HSE06 on r2SCAN+rVV10 geometries gives layered hexagonal Zn0.67Mg0.33O, held flat, with Y substituted on 8.33% of cation sites and 4.17% of cation sites left vacant for charge compensation (unstressed, disorder represented by a single Zn26Mg16Y4O48 quasirandom cell) (remark: not checked against measurements) a valence band top measured from that of the wurtzite phase, using anion alignment of 0.20 eV and a CBO with respect to the wurtzite phase (anion-aligned, positive if higher than in wurtzite) of 0.11 eV. transition-state theory on HSE06-D3(BJ) on r2SCAN+rVV10 geometries gives a single phosphorus atom on an unsupported h-BN monolayer missing one nitrogen atom (the relaxed defect's two sides differ, and one is called the upper) (remark: not checked against measurements; only between two bound sites, not for getting free; leaving the opening costs more; rough, by a factor of ten or more; no tunnelling) a log10 of the rate of crossing the barrier through the sheet in s⁻¹ (from where it lands from above, 25 °C) of -24.3 and a log10 of the rate of crossing the barrier through the sheet in s⁻¹ (from where it lands from above, 400 °C) of -3.7.